{"formula": "cesium tetrafluoroberyllate (Cs2BeF4)", "sg": "Fd-3m, #227", "xc": "PBE", "formation energy [eV/atom]": -2.85}
{"formula": "Ni3Pt3Ge2Si", "sg": "P-62m", "xc": "r2SCAN", "formation energy [eV/atom]": -0.46}
{"formula": "Cl4 Fe1 Na3 O1", "sg": "P21/m, #11", "xc": "r2SCAN+U", "formation energy [eV/atom]": -1.78}
{"formula": "B1 S3 Tl1", "sg": "P21/c, #14", "xc": "PBE", "formation energy [eV/atom]": -0.38}
{"formula": "B2 La1 O6 Ti1", "sg": "P-1, #2", "xc": "r2SCAN", "formation energy [eV/atom]": -3.09}
{"formula": "molybdenum sulfide selenide (MoSeS)", "sg": "P-3m1, #164", "xc": "r2SCAN+D4", "formation energy [eV/atom]": -0.86}
{"formula": "ordered Sn0.5Ge0.25Si0.25", "sg": "I-42d, #122", "xc": "r2SCAN", "formation energy [eV/atom]": 0.09}
{"formula": "O6 S1 Sc2", "sg": "I222, #23", "xc": "PBE0", "formation energy [eV/atom]": -2.69}
{"formula": "calcite-type aluminum orthoborate", "xc": "r2SCAN", "formation energy [eV/atom]": -2.96}
{"formula": "thallium carbodiimide (Tl2CN2)", "sg": "C2/m, #12", "xc": "rev-vdW-DF2", "formation energy [eV/atom]": 0.10}
{"formula": "Cl2 Li1 Mg2 P1", "sg": "P-3m1, #164", "xc": "r2SCAN+rVV10", "formation energy [eV/atom]": -1.56}
{"formula": "Ca2 O6 Si1 Ti1", "sg": "I4/m, #87", "xc": "HSE06", "formation energy [eV/atom]": -3.12}
{"formula": "cesium hexafluoroantimonate (CsSbF6)", "sg": "Fm-3m, #225", "xc": "r2SCAN", "formation energy [eV/atom]": -2.77}
{"formula": "Cl1 Gd1 O4 Sb2", "sg": "P4/mmm, #123", "xc": "r2SCAN+rVV10", "formation energy [eV/atom]": -2.23}
{"formula": "Li4Ni3Mn3O10", "sg": "P-1", "xc": "r2SCAN+rVV10", "formation energy [eV/atom]": -1.93}
{"formula": "As1 Ca2 I1", "sg": "R-3m, #166", "case": "without spin polarization", "xc": "r2SCAN", "formation energy [eV/atom]": -1.65}
{"formula": "Eu2 F2 N1", "sg": "P-3m1, #164", "xc": "PBE", "formation energy [eV/atom]": -2.63}
{"formula": "LaOsSi", "sg": "P4/nmm", "xc": "r2SCAN+rVV10", "formation energy [eV/atom]": -0.69}
{"formula": "Cr1 Mn4 S5", "sg": "Cmc21, #36", "xc": "r2SCAN", "formation energy [eV/atom]": -1.01}
{"formula": "H3 I1 Si1", "sg": "P21/c, #14", "xc": "r2SCAN+D4", "formation energy [eV/atom]": -0.13}
{"formula": "Ca1 Ir1 Ni1", "sg": "P4122, #91", "xc": "r2SCAN", "formation energy [eV/atom]": -0.42}
{"formula": "Br4 F2 Nb1 Rb2", "sg": "C2/m, #12", "xc": "r2SCAN+rVV10", "formation energy [eV/atom]": -2.15}
{"formula": "H2 Hf1 N2 Th1", "sg": "I-42d, #122", "xc": "r2SCANh", "formation energy [eV/atom]": -1.37}
{"formula": "palladium chloride (PdCl2)", "sg": "C2/m, #12", "xc": "HSE06+D3", "formation energy [eV/atom]": -0.65, "expt.": "PdCl2 (phase not stated): formation enthalpy = -41 kcal/mol (298 K)"}
{"formula": "Cl5 O4 Re2", "sg": "P1, #1", "xc": "r2SCAN+rVV10", "formation energy [eV/atom]": -1.25}
{"formula": "B6 O23 Si7", "sg": "Ima2, #46", "xc": "r2SCAN", "formation energy [eV/atom]": -2.78}
{"formula": "TcO(SO4)·H2O", "sg": "C2/m, #12", "xc": "r2SCAN", "formation energy [eV/atom]": -1.33}
{"formula": "potassium dicyanamide (KC2N3)", "sg": "R3, #146", "xc": "r2SCAN", "formation energy [eV/atom]": -0.21}
{"formula": "Cr1 S2 Tl1", "sg": "R-3m, #166", "xc": "r2SCAN+rVV10", "formation energy [eV/atom]": -0.84}
{"formula": "Co1 Mg1 Mn3 Ni3", "sg": "R-3m, #166", "xc": "r2SCAN", "formation energy [eV/atom]": -0.22}
{"formula": "B5 Cu3 Pt9", "sg": "P-62m, #189", "xc": "r2SCAN", "formation energy [eV/atom]": -0.24}
{"formula": "Cu3Cl4", "sg": "P-43m", "xc": "r2SCAN+D3", "formation energy [eV/atom]": -0.69}